Computed values

cubic ZrCoNiZn (F-43m)
functional: DFT (r2SCAN)
shear modulus: 63.9 GPa
Young's modulus: 168 GPa
Poisson ratio: 0.31
density: 8.18 g/cm³
hydrostatic bulk modulus: 151 GPa
universal anisotropy index: 0.38

tetragonal Tl2ZnSiTe4 (I-42m)
functional: r2SCAN+rVV10
electron density of states mass: 0.61 m_e
effective density of conduction states at 300 K: 1.2e+19 per cm³
distance to the next conduction band: 0.79 eV
hole mass: 0.54 m_e
hole density of states mass: 1.1 m_e
effective density of valence states at 300 K: 3e+19 per cm³